DFT results

HSE predicts that In in place of Si at the interface of WSi2(110) on Si(001) (1.12×10¹⁴ per cm²) (remark: an idealized interface; the same calculation in r2SCAN failed its lab check) has a segregation energy (from the interior of Si) of -1.38 eV, a segregation energy (from the interior of WSi2) of -2.31 eV, a partition energy (inside WSi2 less inside Si) of 0.93 eV and a shift of the electron barrier (doped less clean) of -0.10 eV.
r²SCAN gives Ge in place of Ga at the interface of Pt(001) on GaAs(001) (0.78×10¹⁴ per cm²) (remark: the reference site may not be converged; an idealized interface; this method failed its lab check on Si and Ge) a segregation energy (from the interior of GaAs) of -1.14 eV.
r²SCAN gives Si_Ge substitutional impurity at the NiGe(212)∥Ge(001) interface (2D concentration of 0.78×10¹⁴ atoms per cm²) (remark: the contact is strongly strained; an idealized interface; this method failed its lab check) a segregation energy (from the interior of Ge) of -0.39 eV and a segregation energy (from the interior of NiGe) of -0.06 eV.
r²SCAN predicts that As_Si substitutional impurity at the ScSi(010)∥Si(001) interface (2D concentration of 0.42×10¹⁴ atoms per cm²) (remark: an idealized interface; this method failed its lab check) has a segregation energy (from the interior of Si) of -1.08 eV and a segregation energy (from the interior of ScSi) of 0.08 eV.
r²SCAN gives Se in place of As at the interface of Au(001) on GaAs(001) (1.56×10¹⁴ per cm²) (remark: the reference site may not be converged; a lone dopant may differ; an idealized interface; this method failed its lab check on Si and Ge) a segregation energy (from the interior of GaAs) of -0.95 eV.
r²SCAN gives the Ge/Si0.25Ge0.75(001) heterojunction with H incorporated interstitially at the interface (2D concentration of 1.59×10¹⁴ atoms per cm²) (remark: the alloy is an ordered stand-in) a segregation energy (from the interior of Si0.25Ge0.75) of 0.07 eV, a segregation energy (from the interior of Ge) of -0.07 eV and a partition energy (inside Ge less inside Si0.25Ge0.75) of 0.14 eV.
HSE gives Pt in place of Ni at the interface of NiGe(010) on Ge(001) (1.55×10¹⁴ per cm²) (remark: an idealized interface; the same calculation in r2SCAN failed its lab check) a segregation energy (from the interior of NiGe) of -0.36 eV.
r²SCAN predicts that S in place of C at the interface of Mo(110) on 4H-SiC(0001) (1.22×10¹⁴ per cm²) (remark: the reference site may not be converged; a lone dopant may differ; an idealized interface; this method failed its lab check on Si and Ge) has a segregation energy (from the interior of 4H-SiC) of -3.93 eV.
r²SCAN predicts that 4H-SiC(0001)/TiC(111) heterointerface with N atoms occupying C sites (2D concentration of 3.05×10¹⁴ atoms per cm²) (remark: the reference site may not be converged; a lone dopant may differ; an idealized interface; this method failed its lab check on Si and Ge) has a segregation energy (from the interior of 4H-SiC) of -2.26 eV, a segregation energy (from the interior of TiC) of 0.20 eV and a partition energy (inside TiC less inside 4H-SiC) of -2.46 eV.
r²SCAN gives substitutional Bi on the Si site at the GaP/Si(001) interface (2D concentration of 0.84×10¹⁴ atoms per cm²) a segregation energy (from the interior of Si) of 0.04 eV.
r²SCAN predicts that the Ge/Si(111) heterostructure with an interfacial Ge or Si atom replaced by Pb (2D concentration of 1.95×10¹⁴ atoms per cm²) has a segregation energy (from the interior of Si) of -0.08 eV, a segregation energy (from the interior of Ge) of -0.10 eV, a partition energy (inside Ge less inside Si) of 0.02 eV and a shift of the band offsets (Ge less Si) of -0.02 eV.
r²SCAN predicts that interstitial O at the Er3Si5(0001)/Si(111) interface (2D concentration of 1.3×10¹⁴ atoms per cm²) (remark: another sort of site lies lower; an idealized interface; this method failed its lab check) has a segregation energy (from the interior of Si) of -1.75 eV, a segregation energy (from the interior of Er3Si5) of -1.10 eV, a partition energy (inside Er3Si5 less inside Si) of -0.65 eV and a shift of the electron barrier (doped less clean) of 0.08 eV.
HSE predicts that P_Ge substitutional impurity at the PdGe(001)∥Ge(111) interface (2D concentration of 1.2×10¹⁴ atoms per cm²) (remark: the reference site may not be converged; an idealized interface; the same calculation in r2SCAN failed its lab check) has a segregation energy (from the interior of Ge) of -1.15 eV, a segregation energy (from the interior of PdGe) of -0.80 eV and a partition energy (inside PdGe less inside Ge) of -0.35 eV.
r²SCAN gives interstitial H at the MoSi2(110)/Si(111) interface (2D concentration of 0.49×10¹⁴ atoms per cm²) (remark: the contact is strongly strained; an idealized interface; this method failed its lab check) a segregation energy (from the interior of Si) of -1.71 eV and a segregation energy (from the interior of MoSi2) of -1.32 eV.
r²SCAN gives NiSi2(110) contact to Si(110) with germanium substituted for silicon at the interface (2D concentration of 1.59×10¹⁴ atoms per cm²) (remark: an idealized interface; this method failed its lab check) a segregation energy (from the interior of Si) of -0.02 eV, a segregation energy (from the interior of NiSi2) of -0.48 eV, a partition energy (inside NiSi2 less inside Si) of 0.46 eV and a shift of the electron barrier (doped less clean) of 0.00 eV.
HSE gives Ge-for-Ga substitution at the Pt/β-Ga2O3 interface, Pt(110) on β-Ga2O3(100) (2D concentration of 1.89×10¹⁴ atoms per cm²) (remark: a lone dopant may differ; an idealized interface; the same calculation in r2SCAN failed its lab check on Si and Ge) a segregation energy (from the interior of β-Ga2O3) of -1.25 eV and a shift of the electron barrier (doped less clean) of -0.29 eV.
r²SCAN gives Be in place of Ga at the interface of Pt(001) on GaAs(001) (1.56×10¹⁴ per cm²) (remark: a nearly equal site gives another shift; the reference site may not be converged; a lone dopant may differ; an idealized interface; this method failed its lab check on Si and Ge) a segregation energy (from the interior of GaAs) of -0.45 eV.
r²SCAN gives Si→S substitution at the CoSi2(001)/Si(001) interface (0.5 ML Co model) (2D concentration of 1.69×10¹⁴ atoms per cm²) (remark: another sort of site lies lower; the contact is strongly strained; a lone dopant may differ; an idealized interface; this method failed its lab check) a segregation energy (from the interior of Si) of -1.46 eV, a segregation energy (from the interior of CoSi2) of -1.07 eV and a partition energy (inside CoSi2 less inside Si) of -0.40 eV.
HSE predicts that H as an interstitial at the interface of SiO2 on Si(111), graded model (1.95×10¹⁴ per cm²) (remark: another sort of site lies lower; an idealized interface; this method failed its lab check) has a segregation energy (from the interior of Si) of -0.16 eV.
r²SCAN gives interstitial H at the SiO2/4H-SiC(0001) interface (2D concentration of 1.74×10¹⁴ atoms per cm²) (remark: an idealized interface; this method failed its lab check) a segregation energy (from the interior of 4H-SiC) of -0.97 eV.
r²SCAN predicts that boron impurity replacing silicon at the interface between type-B NiSi2(111) and Si(111) (2D concentration of 0.49×10¹⁴ atoms per cm²) (remark: an idealized interface; this method failed its lab check) has a segregation energy (from the interior of Si) of -0.15 eV and a segregation energy (from the interior of NiSi2) of -0.77 eV.
HSE predicts that substitutional P on the Ge or Si site at the SiO2/Si0.75Ge0.25(001) heterointerface (2D concentration of 1.66×10¹⁴ atoms per cm²) (remark: a nearly equal site gives another shift; an idealized interface; this method failed its lab check) has a segregation energy (from the interior of Si0.75Ge0.25) of -0.04 eV.
r²SCAN predicts that substitutional P at the SiO2/Si(110) interface, Si site, graded interface model (2D concentration of 0.8×10¹⁴ atoms per cm²) (remark: a nearly equal site gives another shift; an idealized interface; this method failed its lab check) has a segregation energy (from the interior of Si) of -0.03 eV.
r²SCAN predicts that P substituting for As at the TiN(001)/In0.5Ga0.5As(001) interface (2D concentration of 0.72×10¹⁴ atoms per cm²) (remark: an idealized interface; this method failed its lab check on Si and Ge) has a segregation energy (from the interior of In0.5Ga0.5As) of -0.10 eV.